Task: estimate the PBE0-D3(BJ) result for the gas-phase reaction Ir(EtCp)(cod) → Ir(EtCp) + cod (cod: 1,5-cyclooctadiene) (remark: not checked against measurements).
Answer: bond dissociation enthalpy at 298 K 501.2 kJ mol⁻¹ and reaction entropy change at 298 K, 1 bar 242 J/(mol K)

Task: estimate the PBE0-D3(BJ)//ωB97X-D3(BJ) result for gaseous MoCl2(PMe3)2 (name: dichlorobis(trimethylphosphine)molybdenum) (remark: the singlet is spin-contaminated, so the true gap may differ much; a ground state's spin is unsure).
Answer: singlet–quintet electronic energy gap, E(singlet) − E(quintet) 0.31 eV